Calculated properties

Q: What does r²SCAN+rVV10 give for the reaction Mo(CO)6 → Mo(CO)5* + CO* at a full inhibitor layer of pivalic acid (bound by tBuCOOH → C5H9O2* + ½ H2; 3.9 per nm²), less one molecule per cell, on clean (100) surface of TiN (1.78 nm² surface unit cell) (remark: not checked against measurements)?
A: The energy of the transition state with respect to the separated reactants is 2.20 eV and the TS energy on the inhibited surface relative to that on the uninhibited surface, each at its best site is 3.29 eV.